DFT results

At the r2SCAN+rVV10 level, palladium oxide (PdO₂) (C2/m) shows a net magnetic moment μ of 0.00 Bohr magnetons per atom.
At the r2SCAN+rVV10 level, P₉Sb (P2₁/m) shows a net magnetic moment μ of 0.00 Bohr magnetons per atom.
At the r2SCAN+rVV10 level, columbite-type O₂Sn shows a net magnetic moment μ of 0.00 Bohr magnetons per atom.
At the r2SCAN level, C₆CdTe₄TlZr₁₂ (P6̄) shows a net magnetic moment μ of 0.00 Bohr magnetons per atom.
At the r2SCAN level, PaPdGa₄Sn intermetallic (I4/mmm) (remark: the magnetic order is undecided) shows a net magnetic moment μ of 0.00 Bohr magnetons per atom.
According to r2SCAN+rVV10, Ag₂CsPdRbTe₃ (P2₁/m) has a net magnetic moment μ of 0.00 Bohr magnetons per atom.
At the r2SCAN+rVV10 level, Ni14In7WTe14 (P63/m) shows a net magnetic moment μ of 0.00 Bohr magnetons per atom.
According to r2SCAN, cesium nickel beryllium arsenide (CsNi₃₀Be₁₆As₂) (P4/mmm) (remark: the magnetic order is undecided) has a net magnetic moment μ of 0.05 Bohr magnetons per atom.